DFT results

transition-state theory on rev-vdW-DF2//r2SCAN+rVV10 predicts that HfCl4 adsorbed on a full inhibitor layer of aniline (bound by aniline → C6H6N* + H*; 1.4 per nm²), less one molecule per cell, on dried a-SiO2 with strained, exposed Si sites and 1.4 free OH/nm² (supercell area 1.45 nm², p_gas = 10 Pa) (remark: not checked against measurements; one patch of a glass that a learned potential made; the slab has a lower form; with estimated vibrations) has a log10 of the equilibrium fractional coverage by the intact molecule, ignoring reactions (250 °C) of -2.4.